First-principles data

When the reaction [C6H6N]* + Hf(NMe2)4 → NMe2* + [C6H6N]Hf(NMe2)3 (Hf(NMe2)4 = tetrakis(dimethylamido)hafnium) at a full inhibitor layer of aniline (bound by aniline → C6H6N* + ½ H2; 3.5 per nm²), less one molecule per cell, on W(110), with half a layer of O in threefold hollows (2×1) (1.70 nm² cell) is calculated with rev-vdW-DF2//r2SCAN+rVV10 (remark: not checked against measurements; from a constrained structure, not a true saddle), the ΔE_TS (vs. separated reactants) is 1.27 eV and the surface reaction barrier starting from the adsorbed state is 2.17 eV.
We ran HSE06-D3(BJ)//r2SCAN+rVV10 on the reaction O-H* + HfCl4 → O-HfCl3* + HCl at a full inhibitor layer of (tert-butyl)(dimethylamino)dimethylsilane (bound by SiMe2(tBu)(NMe2) + H* → SiC6H15* + C2H7N; 2.1 per nm²) on amorphous SiO2 film surface with an areal OH density of 4.1/nm² (1.45 nm² supercell) (remark: not checked against measurements; one patch of a glass that a learned potential made; the slab has a lower form) and found that its ΔE_TS (vs. separated reactants) is 0.02 eV, its surface reaction barrier starting from the adsorbed state is 0.85 eV, its inhibitor-induced shift in transition-state energy (inhibited minus uninhibited surface, each at its best site) is 0.75 eV, its ΔE_rxn (separated reactants → adsorbed products) is -0.20 eV and its overall reaction energy, separated reactants to separated products is -0.03 eV.
We ran HSE06-D3(BJ)//r2SCAN+rVV10 on the reaction N-H* + MoO2Cl2 → N-MoO2Cl* + HCl at a full inhibitor layer of aniline (bound by aniline + NH2* → C6H6N* + NH3; 3.8 per nm²), less one molecule per cell, on aminated m-HfO2(001) with 3.8 bridging NH2/nm² and 3.8 bridging OH/nm² (1.06 nm² supercell) (remark: not checked against measurements; an unconfirmed saddle; the slab has a lower form) and found that its ΔE_TS (vs. separated reactants) is -0.71 eV, its surface reaction barrier starting from the adsorbed state is 0.96 eV and its inhibitor-induced shift in transition-state energy (inhibited minus uninhibited surface, each at its best site) is 0.20 eV.
When the reaction Ru(chd)(CO)3 → Ru(chd)(CO)2* + CO* (Ru(chd)(CO)3 = tricarbonyl(1,3-cyclohexadiene)ruthenium) at a full inhibitor layer of 3-hexyne (bound by hexyne → C6H9* + ½ H2; 2.7 per nm²), less one molecule per cell, on bare Cu(111) (1.48 nm² cell) is calculated with r2SCAN+rVV10 (remark: not checked against measurements; the inhibitors move aside, over an unknown barrier), the ΔE_TS (vs. separated reactants) is -0.59 eV, the surface reaction barrier starting from the adsorbed state is 0.27 eV, the inhibitor-induced shift in transition-state energy (inhibited minus uninhibited surface, each at its best site) is 0.46 eV and the ΔE_rxn (separated reactants → adsorbed products) is -1.27 eV.
When the reaction Ru(tmm)(CO)3 → C7H5O3Ru* + H* (by C-H scission; Ru(tmm)(CO)3 = tricarbonyl(trimethylenemethane)ruthenium) at a full inhibitor layer of 1,2-ethanedithiol (bound by ethanedithiol → C2H5S2* + ½ H2; 3.2 per nm²) on Ru (0001), bare (1.57 nm² supercell) is calculated with optB88-vdW//r2SCAN+rVV10 (remark: not checked against measurements), the ΔE_TS (vs. separated reactants) is 0.64 eV, the surface reaction barrier starting from the adsorbed state is 1.16 eV, the inhibitor-induced shift in transition-state energy (inhibited minus uninhibited surface, each at its best site) is 3.37 eV and the ΔE_rxn (separated reactants → adsorbed products) is 0.20 eV.
We ran rev-vdW-DF2//r2SCAN+rVV10 on the reaction CCTBA → Co2(CO)6* + C6H10* (CCTBA = dicobalt hexacarbonyl tert-butylacetylene) at a full inhibitor layer of aniline (bound by aniline → C6H6N* + ½ H2; 4.5 per nm²) on bare TiN(100) (1.78 nm² cell) (remark: not checked against measurements; a surface atom is drawn up, over an unknown barrier; from a constrained structure, not a true saddle; its electronic state is in doubt; the inhibitors move aside, over an unknown barrier) and found that its ΔE_TS (vs. separated reactants) is 5.11 eV and its surface reaction barrier starting from the adsorbed state is 5.65 eV.
We ran optB88-vdW//r2SCAN+rVV10 on the reaction Ta(NtBu)(NMe2)3 → Ta(NtBu)(NMe2)2* + NMe2* (Ta(NtBu)(NMe2)3 = (tert-butylimido)tris(dimethylamido)tantalum) at a full inhibitor layer of (dimethylamino)trimethylsilane (bound by SiMe3(NMe2) → SiC5H14N* + ½ H2; 2.0 per nm²) on Mo (110), bare (1.54 nm² supercell) (remark: not checked against measurements; from a constrained structure, not a true saddle; the inhibitors move aside, over an unknown barrier) and found that its ΔE_TS (vs. separated reactants) is 1.11 eV, its surface reaction barrier starting from the adsorbed state is 2.05 eV and its inhibitor-induced shift in transition-state energy (inhibited minus uninhibited surface, each at its best site) is 4.56 eV.